amorphous In-Ga mixed oxide with a molar In-to-Ga ratio of 2:1, O atom (bonded to 2 In and 1 Ga; 3.31 Å from the defect) at interstitial H (charge -1; as a hydroxyl; nearest metals In at 2.5 Å, In at 2.6 Å, In at 2.7 Å, Ga at 2.8 Å and Ga at 3.1 Å); r²SCAN (remark: not checked against measurements; a learned potential made the glass; metals trap two of the electrons, and in HSE06 such forms are almost never as stable as charge +1; includes a lasting rearrangement of the glass; without the cell's charged background, about 0.2 eV higher per unit of positive charge; with the core hole its sign may differ); initial-state O 1s binding-energy shift (relative to its element's mean in the defect-free film): 0.08 eV; initial-state O 1s binding-energy shift (relative to the same atom without the defect): -0.12 eV
amorphous In-Zn mixed oxide with a molar In-to-Zn ratio of 1:2, O atom (bonded to 2 In and 2 Zn; 2.88 Å from the defect) at an O vacancy with one H 3.9 Å away (charge -1; as H on metal; the missing O was bonded to 1 In and 3 Zn; the metals nearest to the vacant site are In at 1.7 Å, Zn at 1.8 Å, In at 2.4 Å, In at 2.5 Å and Zn at 3.2 Å); r²SCAN (remark: not checked against measurements; a learned potential made the glass; it may ionize in a larger cell; metals trap two of the electrons, and in HSE06 such forms are almost never as stable as charge +1; includes a lasting rearrangement of the glass; without the cell's charged background, about 0.2 eV higher per unit of positive charge; with the core hole its sign may differ); initial-state O 1s binding-energy shift (relative to its element's mean in the defect-free film): 0.18 eV; initial-state O 1s binding-energy shift (relative to the same atom without the defect): -0.22 eV
a-InGaZnO4 obtained at a quenching rate of 270 K ps⁻¹, O atom (bonded to 2 In and 2 Zn; 3.87 Å from the defect) at two interstitial H from a split H2 (charge 0; as one H on metal and a hydroxyl; the metals nearest to either H are Zn at 1.7 Å, In at 2.1 Å, Zn at 2.5 Å, Zn at 2.5 Å and In at 2.7 Å); r²SCAN (remark: not checked against measurements; a learned potential made the glass; with the core hole its sign may differ); initial-state O 1s binding-energy shift (relative to its element's mean in the defect-free film): 0.24 eV; initial-state O 1s binding-energy shift (relative to the same atom without the defect): 0.09 eV
amorphous In-Zn oxide (In:Zn = 1:1), O atom (bonded to 2 In and 2 Zn; 3.97 Å from the defect) at an O vacancy holding two H (charge 0; as two H on metals; the missing O was bonded to 3 In; nearest metals In at 1.9 Å, In at 2.3 Å, In at 2.4 Å, Zn at 3.2 Å and Zn at 3.3 Å); r²SCAN (remark: not checked against measurements; a learned potential made the glass; includes a lasting rearrangement of the glass; with the core hole its sign may differ); initial-state O 1s binding-energy shift (relative to its element's mean in the defect-free film): -0.24 eV; initial-state O 1s binding-energy shift (relative to the same atom without the defect): 0.32 eV
amorphous In-Ga mixed oxide with a molar In-to-Ga ratio of 1:2, O atom (bonded to 2 In and 2 Ga; 2.90 Å from the defect) at interstitial H (charge -1; as H on metal; nearest metals Ga at 1.7 Å, In at 1.9 Å, Ga at 3.1 Å, Ga at 3.2 Å and In at 3.2 Å); r²SCAN (remark: not checked against measurements; a learned potential made the glass; usually not the lowest form at this charge; includes a lasting rearrangement of the glass; without the cell's charged background, about 0.2 eV higher per unit of positive charge; with the core hole its sign may differ); initial-state O 1s binding-energy shift (relative to its element's mean in the defect-free film): -0.27 eV; initial-state O 1s binding-energy shift (relative to the same atom without the defect): 0.04 eV
amorphous Ga-Zn mixed oxide with a molar Ga-to-Zn ratio of 2:1, O atom (bonded to 3 Ga; 3.65 Å from the defect) at interstitial H (charge -1; as H on metal; nearest metals Ga at 1.7 Å, Zn at 1.8 Å, Ga at 2.2 Å, Zn at 3.0 Å and Ga at 3.1 Å); r²SCAN (remark: not checked against measurements; a learned potential made the glass; usually not the lowest form at this charge; without the cell's charged background, about 0.2 eV higher per unit of positive charge; with the core hole its sign may differ); initial-state O 1s binding-energy shift (relative to its element's mean in the defect-free film): -0.74 eV; initial-state O 1s binding-energy shift (relative to the same atom without the defect): -0.21 eV
amorphous In-Zn mixed oxide with a molar In-to-Zn ratio of 2:1, O atom (bonded to 4 In; 3.77 Å from the defect) at an O vacancy (charge +2; the missing O was bonded to 3 In; nearest metals In at 2.1 Å, In at 2.5 Å, In at 2.8 Å, Zn at 3.0 Å and Zn at 3.3 Å); r²SCAN (remark: not checked against measurements; a learned potential made the glass; includes a lasting rearrangement of the glass; without the cell's charged background, about 0.2 eV higher per unit of positive charge; with the core hole its sign may differ); initial-state O 1s binding-energy shift (relative to its element's mean in the defect-free film): -0.03 eV; initial-state O 1s binding-energy shift (relative to the same atom without the defect): -0.11 eV
amorphous Ga-Zn mixed oxide with a molar Ga-to-Zn ratio of 5:1, O atom (bonded to 3 Ga; 3.77 Å from the defect) at interstitial H (charge +1; as a hydroxyl; nearest metals Ga at 2.3 Å, Zn at 2.3 Å, Ga at 2.6 Å, Ga at 2.7 Å and Ga at 2.8 Å); r²SCAN (remark: not checked against measurements; a learned potential made the glass; includes a lasting rearrangement of the glass; without the cell's charged background, about 0.2 eV higher per unit of positive charge; with the core hole its sign may differ); initial-state O 1s binding-energy shift (relative to its element's mean in the defect-free film): 0.33 eV; initial-state O 1s binding-energy shift (relative to the same atom without the defect): 0.01 eV